Calculated properties

Within vdW-DF-cx, YSc2AlN4 (space group P2/m) (remark: doubtful: the gap is so narrow that the bands may be inverted) is found to have a hole mass (harmonic mean over directions) of 0.314 m_e. Bi substituting for Mo (site 1 of 2) in MoN (space group P63/mmc) (1 in 16) was studied in LDA, where its density of states within about 0.4 eV of the Fermi level equals 0.418 states/eV per atom. A neutral Ge-site vacancy (V_Ge) in α-quartz GeO2 (space group P3221, trigonal) (germanium-rich, 27 atoms/cell) was studied in PBE+D3 (remark: doubtful: it includes the strain energy of another functional's geometry), where its defect formation energy equals 10.9 eV. Within r²SCAN, neutral interstitial Ge (Ge_i) in Si6C5Ge (space group Pmm2, orthorhombic) (supercell size: 48 atoms) is found to have a largest shift of a host atom of 0.865 Å.